Simulation summary

According to r2SCAN, FeBeSi in Fdd2 has an average volume per atom of 9.6 Å3/atom.